{"formula": "aluminum–tungsten neutral-atom pair in isolation", "case": "lowest electronic state found, classical scattering by the repulsive part of the potential, by centre-of-mass energy", "xc": "scalar-relativistic Hartree-Fock", "remark": "not checked against measurements", "transport cross section at 100 eV [Å²]": 3.99, "transport cross section at 300 eV [Å²]": 2.39, "transport cross section at 1000 eV [Å²]": 1.21, "transport cross section at 3000 eV [Å²]": 0.610}
{"formula": "chromium–zinc neutral-atom pair in isolation", "case": "lowest electronic state found, classical scattering by the repulsive part of the potential, by centre-of-mass energy", "xc": "scalar-relativistic ωB97M-V", "remark": "not checked against measurements", "transport cross section at 100 eV [Å²]": 3.50, "transport cross section at 300 eV [Å²]": 2.07, "transport cross section at 1000 eV [Å²]": 1.07, "transport cross section at 3000 eV [Å²]": 0.562}
{"formula": "iron–gold neutral-atom pair in isolation", "case": "lowest electronic state found, classical scattering by the repulsive part of the potential, by centre-of-mass energy", "xc": "scalar-relativistic MP2", "remark": "not checked against measurements", "transport cross section at 100 eV [Å²]": 4.37}
{"formula": "an isolated pair of neutral Sn and Bi atoms", "case": "lowest electronic state found, classical scattering by the repulsive part of the potential, by centre-of-mass energy", "xc": "scalar-relativistic PBE0", "remark": "not checked against measurements", "transport cross section at 100 eV [Å²]": 5.98, "transport cross section at 300 eV [Å²]": 3.97, "transport cross section at 1000 eV [Å²]": 2.32, "transport cross section at 3000 eV [Å²]": 1.30}
{"formula": "an isolated pair of neutral Br and Cs atoms", "case": "lowest electronic state found, classical scattering by the repulsive part of the potential, by centre-of-mass energy", "xc": "scalar-relativistic Hartree-Fock", "remark": "not checked against measurements", "transport cross section at 100 eV [Å²]": 5.87, "transport cross section at 300 eV [Å²]": 3.49, "transport cross section at 1000 eV [Å²]": 1.85, "transport cross section at 3000 eV [Å²]": 0.963}
{"formula": "zinc–bismuth neutral-atom pair in isolation", "case": "lowest electronic state found, classical scattering by the repulsive part of the potential, by centre-of-mass energy", "xc": "scalar-relativistic MP2", "remark": "not checked against measurements", "transport cross section at 100 eV [Å²]": 4.80, "transport cross section at 300 eV [Å²]": 3.14}
{"formula": "helium–copper neutral-atom pair in isolation", "case": "lowest electronic state found, classical scattering by the repulsive part of the potential, by centre-of-mass energy", "xc": "scalar-relativistic ωB97M-V", "remark": "not checked against measurements", "transport cross section at 100 eV [Å²]": 1.16, "transport cross section at 300 eV [Å²]": 0.559, "transport cross section at 1000 eV [Å²]": 0.225, "transport cross section at 3000 eV [Å²]": 0.0811}
{"formula": "vanadium–iodine neutral-atom pair in isolation", "case": "lowest electronic state found, classical scattering by the repulsive part of the potential, by centre-of-mass energy", "xc": "scalar-relativistic MP2", "remark": "not checked against measurements", "transport cross section at 100 eV [Å²]": 4.74, "transport cross section at 300 eV [Å²]": 2.90, "transport cross section at 1000 eV [Å²]": 1.49, "transport cross section at 3000 eV [Å²]": 0.770}
{"formula": "homonuclear pair of neutral antimony atoms in isolation", "case": "lowest electronic state found, classical scattering by the repulsive part of the potential, by centre-of-mass energy", "xc": "scalar-relativistic Hartree-Fock", "remark": "not checked against measurements", "transport cross section at 100 eV [Å²]": 5.75, "transport cross section at 300 eV [Å²]": 3.72, "transport cross section at 1000 eV [Å²]": 2.12, "transport cross section at 3000 eV [Å²]": 1.13}
{"formula": "aluminum–copper neutral-atom pair in isolation", "case": "lowest electronic state found, classical scattering by the repulsive part of the potential, by centre-of-mass energy", "xc": "scalar-relativistic LDA", "remark": "not checked against measurements", "transport cross section at 100 eV [Å²]": 2.81, "transport cross section at 300 eV [Å²]": 1.71, "transport cross section at 1000 eV [Å²]": 0.839, "transport cross section at 3000 eV [Å²]": 0.387}
{"formula": "gallium–gold neutral-atom pair in isolation", "case": "lowest electronic state found, classical scattering by the repulsive part of the potential, by centre-of-mass energy", "xc": "scalar-relativistic CCSD(T)", "remark": "not checked against measurements", "transport cross section at 100 eV [Å²]": 4.72, "transport cross section at 300 eV [Å²]": 3.07}
{"formula": "nitrogen–palladium neutral-atom pair in isolation", "case": "lowest electronic state found, classical scattering by the repulsive part of the potential, by centre-of-mass energy", "xc": "scalar-relativistic CCSD(T)", "remark": "not checked against measurements", "transport cross section at 100 eV [Å²]": 2.46, "transport cross section at 300 eV [Å²]": 1.51, "transport cross section at 1000 eV [Å²]": 0.772, "transport cross section at 3000 eV [Å²]": 0.346}
{"formula": "argon–manganese neutral-atom pair in isolation", "case": "lowest electronic state found, classical scattering by the repulsive part of the potential, by centre-of-mass energy", "xc": "scalar-relativistic ωB97M-V", "remark": "not checked against measurements", "transport cross section at 100 eV [Å²]": 3.24, "transport cross section at 300 eV [Å²]": 1.85, "transport cross section at 1000 eV [Å²]": 0.947, "transport cross section at 3000 eV [Å²]": 0.442}
{"formula": "an isolated pair of neutral Ga and Sn atoms", "case": "lowest electronic state found, classical scattering by the repulsive part of the potential, by centre-of-mass energy", "xc": "scalar-relativistic r2SCAN", "remark": "not checked against measurements", "transport cross section at 100 eV [Å²]": 4.46, "transport cross section at 300 eV [Å²]": 2.89, "transport cross section at 1000 eV [Å²]": 1.60, "transport cross section at 3000 eV [Å²]": 0.839}
{"formula": "neon–tellurium neutral-atom pair in isolation", "case": "lowest electronic state found, classical scattering by the repulsive part of the potential, by centre-of-mass energy", "xc": "scalar-relativistic MP2", "remark": "not checked against measurements", "transport cross section at 100 eV [Å²]": 3.44, "transport cross section at 300 eV [Å²]": 2.11, "transport cross section at 1000 eV [Å²]": 1.03, "transport cross section at 3000 eV [Å²]": 0.483}
{"formula": "antimony–iodine neutral-atom pair in isolation", "case": "lowest electronic state found, classical scattering by the repulsive part of the potential, by centre-of-mass energy", "xc": "scalar-relativistic MP2", "remark": "not checked against measurements", "transport cross section at 100 eV [Å²]": 5.97, "transport cross section at 300 eV [Å²]": 3.79}